Computed values

| compound | case | functional | remark | transition-state energy relative to the separated reactants [eV] | barrier height measured from the adsorbed state [eV] | increase in TS energy caused by the inhibitor, relative to the uninhibited surface, each at its best site [eV] |
|---|---|---|---|---|---|---|
| a-SiO<sub>2</sub> slab with 4.1 surface OH per nm² | reaction O-H* + Hf(MeCp)2Me(OMe) → O-Hf(MeCp)2Me* + MeOH (Hf(MeCp)2Me(OMe) = methoxo(methyl)bis(methylcyclopentadienyl)hafnium) at a full inhibitor layer of trimethoxy(propyl)silane (bound by Si(nPr)(OMe)3 + H* → SiC5H13O2* + CH4O; 2.8 per nm²), 1.45 nm² cell | optB88-vdW//r2SCAN+rVV10 | not checked against measurements; from a constrained structure, not a true saddle; one patch of a glass that a learned potential made; the slab has a lower form | 3.40 | 4.40 | 4.57 |